DFT results

Formula & Symmetry & Case & Theory & Remark & Defect formation energy [eV] \\
\hline
RhMnHf$_2$ & #123 & neutral Mn-on-Rh antisite, supercell size: 32 atoms, reference: pure elements & DFT (r2SCAN) & - & 2.35 \\
Al$_3$Ni$_2$Sc & #194 & neutral missing Al atom (4-fold site), supercell size: 48 atoms, reference: pure elements & DFT-PBEsol & - & 1.81 \\
SnZnCa$_2$ & #123 & neutral interstitial Ca, supercell size: 32 atoms, reference: pure elements & DFT-PBEsol & - & 1.03 \\
ZnGaInO$_4$ & #160 & neutral interstitial Ag, supercell size: 28 atoms, reference: pure elements & DFT-PBEsol & - & 4.59 \\
SnGaIr$_2$Sr & #129 & neutral interstitial C, supercell size: 30 atoms, reference: pure elements & MACE-MPA-0 (machine-learned potential) & - & 1.59 \\
FeNb$_2$B$_2$ & #127 & neutral missing Nb atom, supercell size: 30 atoms, reference: pure elements & DFT-PBEsol & - & 5.03 \\
BiAg$_5$Te$_6$ & #12 & neutral missing Te atom (site 2 of 2), supercell size: 36 atoms, reference: pure elements & DFT (r2SCAN) & doubtful: the cells may differ in a second way, such as a distortion that only some of them made, so their differences needn't come from the stated change & 0.44 \\
Al$_2$MgBaSi & #44 & neutral Mg-on-Al antisite (4-fold site), supercell size: 25 atoms, reference: pure elements & hybrid DFT (HSE06) & doubtful: it includes the strain energy of another functional's geometry & -0.11 \\